DFT results

According to r2SCAN meta-GGA, Ge (Fd-3m) with B on 0.463% of the Ge sites (2.0×10²⁰ cm⁻³) (periodic array of neutral dopants, at the undoped r2SCAN lattice, site symmetry -43m) (remark: not checked against measurements) has a mean NN distance d$_{NN}$ of B of 2.154 Å, a B off-centering distance of 0.00 Å and an average nearest-neighbor distance of the replaced atom in the undoped crystal of 2.458 Å.

At the r2SCAN meta-GGA level, SiGe (F-43m) with B on 3.7% of the Ge sites (8.7×10²⁰ cm⁻³) (ordered alloy, periodic array of neutral dopants, at the undoped r2SCAN lattice, site symmetry -43m) (remark: not checked against measurements) shows a mean NN distance d$_{NN}$ of B of 2.113 Å, a B off-centering distance of 0.00 Å and an average nearest-neighbor distance of the replaced atom in the undoped crystal of 2.402 Å.

At the r2SCAN meta-GGA level, B-substituted Si$_3$Ge (P-4m2, 1.56% of Ge atoms replaced, dopant density 1.9×10²⁰ cm⁻³) (periodically doped ordered alloy, neutral dopants in the -42m-symmetric configuration, cell held at the pristine r2SCAN size and shape) (remark: not checked against measurements) shows a mean NN distance d$_{NN}$ of B of 2.085 Å, a B off-centering distance of 0.00 Å and an average nearest-neighbor distance of the replaced atom in the undoped crystal of 2.396 Å.

At the r2SCAN meta-GGA level, 4H-SiC:B (P63mc, 1.56% of Si sites, [B] = 7.6×10²⁰ cm⁻³) (periodic array of neutral dopants, site beside 4 C (hexagonal), at the undoped r2SCAN lattice, site symmetry 3m) (remark: not checked against measurements; another form is close in energy, and other methods may prefer it) shows a mean NN distance d$_{NN}$ of B of 1.769 Å, a smallest interatomic separation between B and its nearest neighbors (NN) of 1.769 Å, a longest bond length around B of 1.771 Å, a B off-centering distance of 0.00 Å, an average nearest-neighbor distance of the replaced atom in the undoped crystal of 1.888 Å and an average linear lattice expansion if the cell were free to relax of -0.158 %.

At the r2SCAN meta-GGA level, B-doped diamond (Fd-3m) with [B] = 2.8×10²¹ cm⁻³ (1.56 at.% on C sites) (regular array of uncharged dopant atoms, r2SCAN-optimized cell of the undoped host, site point group -43m) (remark: not checked against measurements) shows a mean NN distance d$_{NN}$ of B of 1.580 Å, a B off-centering distance of 0.00 Å and an average nearest-neighbor distance of the replaced atom in the undoped crystal of 1.541 Å.

At the r2SCAN meta-GGA level, Ge (Fd-3m) with B on 3.12% of the Ge sites (1.4×10²¹ cm⁻³) (periodic array of neutral dopants, at the undoped r2SCAN lattice, site symmetry -43m) (remark: not checked against measurements) shows a mean NN distance d$_{NN}$ of B of 2.164 Å, a B off-centering distance of 0.00 Å and an average nearest-neighbor distance of the replaced atom in the undoped crystal of 2.458 Å.